DFT results

Calculations on the neutral hafnium self-interstitial in hafnium zirconium oxide HfZr3O8 (space group I-42m, No. 121) (24-atom cell) with HSE06 yield a theoretical widest gap near the Fermi level of 2.517 eV and a theoretical gap between filled and empty levels of 0.896 eV.